r2SCAN+rVV10 with HSE06 band edges predicts that fluorite CaF2(111)/cubic AlP(111)A, fit 2 has a valence offset (film less substrate) of -5.76 eV and a conduction offset (film less substrate) of 1.47 eV. HSE06 with spin–orbit coupling gives the In0.5Al0.1875Ga0.3125As/In0.125Ga0.875As0.125Sb0.875 heterojunction on a (001) InP substrate an electron barrier from the first layer into the second of 0.500 eV, a hole barrier from the first layer into the second of -0.913 eV, a calculated first layer's gap of 0.931 eV and a calculated second layer's gap of 0.517 eV.